DFT results

the ScSeS (100) surface [P2₁, #4] (3.7 Å film) was studied in r²SCAN+D3(BJ)-ATM (remark: doubtful: it includes the strain energy of another functional's geometry), where its surface energy equals 0.65 J/m².